Computed values

[DFT (r2SCAN)] CaIrZn3(110) (P4/nmm, tetragonal), terminated by CaZn over IrZn2: work function Φ = 3.4 eV
[DFT (r2SCAN)] Gd2Ti2O7 (gadolinium titanate) (Cmc21, orthorhombic), (010) face, terminated by O over Gd, from the bulk band edges: electron affinity = 3.3 eV
[DFT (r2SCAN)] Ba6Si2O(10-1) (P21/c, monoclinic), terminated by Ba over Ba and Ba: mean in-plane tensile surface stress = 1.0 N/m
[DFT (r2SCAN)] AgGe2As3(110) (Cc, monoclinic), terminated by Ag over As: work function Φ = 4.1 eV
[r2SCAN with HSE06 band edges] LiNbO3-type zinc metastannate, Pm substituting for Zn (Pm_Zn) (remark: 4f levels left out): charge-state transition level (+1/0) referenced to the VBM = 3.13 eV, charge-state transition level (+1/0) under the CBM = 0.01 eV
[r2SCAN with HSE06 band edges] Cu2BeSiSe4 (I-42m, tetragonal), Si-on-Be antisite (Si_Be) (remark: further charges may be stable): charge-state transition level (0/-1) referenced to the VBM = 1.47 eV, charge-state transition level (0/-1) under the CBM = 0.23 eV
[hybrid DFT (HSE06)] monoclinic hafnium oxide, Sn substituting for Hf paired with W substituting for Hf (Sn_Hf–W_Hf): pair binding energy (positive means attraction) for Fermi level at the host's own trapped hole's level = 0.19 eV, pair binding energy (positive means attraction) for EF = Ev + Eg/2 = 0.19 eV, pair binding energy (positive means attraction) for neutral pair from neutral constituents = 0.05 eV
[r2SCAN+rVV10 with HSE06 band edges] cesium bismuth bromide perovskite, Se substituting for Br (Se_Br), site 3e at 0.5 0 0, in the growth that favours it most: defect formation energy ΔHD,q (q = +3, EF = EV) = 1.27 eV, defect formation energy ΔHD,q (q = +2, EF = EV) = 1.11 eV, defect formation energy ΔHD,q (q = +1, EF = EV) = 0.91 eV, defect formation energy ΔHD,q (q = 0, EF = EV) = 1.66 eV, defect formation energy ΔHD,q (q = -1, EF = EV) = 2.60 eV
[DFT (r2SCAN)] Na2CdCl4 (Pbam), (010) surface, ending in Cl over Na: surface energy per unit area = 0.3 J m⁻²
[hybrid DFT (HSE06)] Cu(OH)F (P21/c), (010) surface, ending in OH over CuF, from the bulk band edges: electron affinity = 3.5 eV
[RPA+ on r2SCAN's orbitals] zinc-blende ZnS, S-vacancy-assisted migration of S-site Cl, singly positive (remark: this method missed its lab check): 3D migration barrier = 3.03 eV
[DFT (r2SCAN)] zinc-blende CdTe (F-43m), Cl on Te's site next to a vacancy of Te (remark: the host may rearrange around Cl_Te–v_Te(+1)): charge-state transition level (+3/+1) referenced to the VBM = 0.37 eV